Calculated properties

SrCaFeH6 [F-43m]
functional: DFT-PBEsol
mean electron effective mass: 1.02 m_e

SrGe5Te6 [C2/m]
functional: DFT-PBEsol
remark: doubtful
mean electron effective mass: 0.10 m_e

InGa4AlP6 [Pmm2], +3% [001] uniaxial strain, lateral dimensions fixed
functional: DFT-PBEsol
remark: doubtful
mean electron effective mass: 0.11 m_e

K2TaNbO6 [Cm], -1% uniaxial deformation along [001]
functional: optB88-vdW
mean electron effective mass: 0.48 m_e

Ga2Al2P3Sb [R3m]
functional: MS-B86bl
mean electron effective mass: 0.15 m_e

B5N3PAs [Imm2]
functional: MVS
mean electron effective mass: 0.32 m_e

Cu4CdHgCl8 [Amm2], using the Cu4CdHgBr8 cell parameters
functional: DFT (LDA)
mean electron effective mass: 0.30 m_e

B-tantala, +2% biaxial (100) strain at constant perpendicular cell length
functional: DFT-r2SCAN
mean electron effective mass: 1.33 m_e

C10H8N2Te2 [P21/c]
functional: MS0
mean electron effective mass: 1.97 m_e

stannous oxide [Pmn21], +3.6% shear, axes [001] and [010]
functional: r2SCAN+D3(BJ)
remark: doubtful: the differences between the cells may be largely numerical noise or rounding
mean electron effective mass: 0.35 m_e

KCuBi2O2Se2 [P-4m2]
functional: DFT-PBEsol
mean electron effective mass: 0.14 m_e

α-germanium monoselenide, +1.5% [010] uniaxial strain, lateral dimensions fixed
functional: rev-vdW-DF2
mean electron effective mass: 0.24 m_e

Al4Se4TeS [Pmm2], +3% biaxial strain in the (100) plane, other dimensions held
functional: mBJ
mean electron effective mass: 0.31 m_e

strontium peroxide [C2/c], +0.75% shear, axes [010] and [001]
functional: DFT-HSE06
remark: doubtful: the differences between the cells may be largely numerical noise or rounding
mean electron effective mass: 0.91 m_e

Be2BO3H [R-3c], (0001) biaxial strain, ε = +1.5%
functional: mTASK
mean electron effective mass: 4.46 m_e

Ba3SrNi4O8 [Imm2], +0.5% uniaxial deformation along [001]
functional: DFT-r2SCAN
remark: doubtful
mean electron effective mass: 5.11 m_e

NdCu2BiO2Se2 [P4mm]
functional: PBEsol+U
mean electron effective mass: 0.18 m_e

ZnGa2SnN4 [Pm]
functional: DFT-PBEsol
remark: doubtful: the gap is so narrow that the bands may be inverted
mean electron effective mass: 0.07 m_e

SnF4 [C2/c]
functional: mBJ
mean electron effective mass: 0.76 m_e

dibarium trisilicate [P21], +1.5% biaxial (001) strain at constant perpendicular cell length
functional: DFT-PBEsol
mean electron effective mass: 0.45 m_e

BaCaMg4P4 [Cmme]
functional: DFT-PBEsol
mean electron effective mass: 0.27 m_e

karrooite (magnesium dititanate) [Cmcm], +3.6% shear, axes [010] and [100]
functional: GFN1-xTB (tight binding)
remark: doubtful
mean electron effective mass: 2.27 m_e

germanium(II) oxide [Cmce]
functional: r2SCAN+rVV10
mean electron effective mass: 0.38 m_e

C14H4S12 [P-1]
functional: PBEsol+D3(BJ)
mean electron effective mass: 2.47 m_e

C4H6 [C2/m]
functional: r2SCAN+D3(BJ)
mean electron effective mass: 0.67 m_e

C9H9ClO3 [P21], 0.5 GPa
functional: MS0
remark: doubtful
mean electron effective mass: 6.27 m_e

titania(B) [C2/m], +1% uniaxial deformation along [100]
functional: DFT-r2SCAN
mean electron effective mass: 2.15 m_e
lab value: unstrained TiO2 (anatase, I41/amd): electron mass 1 m_e (single crystal)

C7H6N4S3 [P-1]
functional: HSE06+D3
mean electron effective mass: 2.48 m_e

Cs4Pb2Cl4IBr3 [Amm2]
functional: DFT-r2SCAN
mean electron effective mass: 0.34 m_e

KGaSe2 [I-42d]
functional: MS2
mean electron effective mass: 0.33 m_e

ZnSnAsP [I212121]
functional: DFT-PBEsol
mean electron effective mass: 0.03 m_e

Li3TaS3Te [R3m]
functional: DFT-HSE06
remark: doubtful
mean electron effective mass: 1.69 m_e